First-principles data

MAX-phase V$_{2}$GeC, r2SCAN structure / r²SCAN + Boltzmann transport with a constant relaxation time (remark: this method missed its lab check on Hall coefficients for a constant mean free path; the mean Hall coefficient's sign depends on the scattering that is assumed) / ordinary weak-field Hall coefficient at 295 K (negative if electron-like) (field along a) -0.746 ×10⁻¹⁰ m³/C / ordinary weak-field Hall coefficient at 295 K (negative if electron-like) (field along c) -0.513 ×10⁻¹⁰ m³/C / ordinary weak-field Hall coefficient at 295 K (negative if electron-like) (averaged over directions) -0.668 ×10⁻¹⁰ m³/C
Heusler LuPd$_{2}$In, r2SCAN structure / r²SCAN + spin-orbit coupling + Boltzmann transport with a constant relaxation time (remark: the same calculation in r2SCAN missed its lab check on Hall coefficients for a constant mean free path; the mean Hall coefficient's sign depends on the scattering that is assumed) / ordinary weak-field Hall coefficient at 295 K (negative if electron-like) 0.054 ×10⁻¹⁰ m³/C
CsCl-type HfRh, r2SCAN structure / LAK + Boltzmann transport with a constant mean free path (remark: the same calculation in r2SCAN missed its lab check; the lattice has imaginary phonons at 295 K in one or more functionals) / ordinary weak-field Hall coefficient at 295 K (negative if electron-like) -0.725 ×10⁻¹⁰ m³/C
InTe [Fm-3m], r2SCAN structure / r²SCAN + spin-orbit coupling + Boltzmann transport with a constant mean free path (remark: the same calculation in r2SCAN missed its lab check; without dispersion, so weakly bound layers or chains may lie too far apart) / ordinary weak-field Hall coefficient at 295 K (negative if electron-like) -3.67 ×10⁻¹⁰ m³/C
ScRh3Si7 [R-3c], r2SCAN structure / LAK + Boltzmann transport with a constant relaxation time (remark: the same calculation in r2SCAN missed its lab check on Hall coefficients for a constant mean free path; the mean Hall coefficient's sign depends on the scattering that is assumed; so anisotropic that a polycrystal's value can lie far from the mean) / ordinary weak-field Hall coefficient at 295 K (negative if electron-like) (field along a) 15.7 ×10⁻¹⁰ m³/C / ordinary weak-field Hall coefficient at 295 K (negative if electron-like) (field along c) 2.65 ×10⁻¹⁰ m³/C / ordinary weak-field Hall coefficient at 295 K (negative if electron-like) (averaged over directions) 11.3 ×10⁻¹⁰ m³/C
hexagonal Rh3 W1 [P6$_{3}$/mmc] / r²SCAN + Boltzmann transport with electron-phonon scattering (remark: this method missed its lab check on Hall coefficients for a constant mean free path) / ordinary weak-field Hall coefficient at 295 K (negative if electron-like) (field along a) 4.70 ×10⁻¹⁰ m³/C / ordinary weak-field Hall coefficient at 295 K (negative if electron-like) (field along c) 9.90 ×10⁻¹⁰ m³/C / ordinary weak-field Hall coefficient at 295 K (negative if electron-like) (averaged over directions) 6.43 ×10⁻¹⁰ m³/C / phonon-limited Hall mobility at 295 K (from the means over directions) 30 cm²/(V s)
CaRu2As2 [I4/mmm], r2SCAN structure / PBEsol + Boltzmann transport with a constant relaxation time (remark: the same calculation in r2SCAN missed its lab check on Hall coefficients for a constant mean free path) / ordinary weak-field Hall coefficient at 295 K (negative if electron-like) (field along a) 3.85 ×10⁻¹⁰ m³/C / ordinary weak-field Hall coefficient at 295 K (negative if electron-like) (field along c) -1.73 ×10⁻¹⁰ m³/C / ordinary weak-field Hall coefficient at 295 K (negative if electron-like) (averaged over directions) 1.99 ×10⁻¹⁰ m³/C
tetragonal B4 Lu1 Rh4 [P4$_{2}$/nmc], r2SCAN structure / HSE06 + Boltzmann transport with a constant mean free path (remark: the same calculation in r2SCAN missed its lab check) / ordinary weak-field Hall coefficient at 295 K (negative if electron-like) (field along a) -0.588 ×10⁻¹⁰ m³/C / ordinary weak-field Hall coefficient at 295 K (negative if electron-like) (field along c) -3.09 ×10⁻¹⁰ m³/C / ordinary weak-field Hall coefficient at 295 K (negative if electron-like) (averaged over directions) -1.42 ×10⁻¹⁰ m³/C